DFT results

InNbO4 (indium niobate) in P2/c, #13; r²SCAN; softest optical mode frequency at q = 0 (negative if unstable): 119.1 1/cm
beta-gallium selenide, -0.75% uniaxial strain along [1-100]; rVV10; softest optical mode frequency at q = 0 (negative if unstable): 17.40 1/cm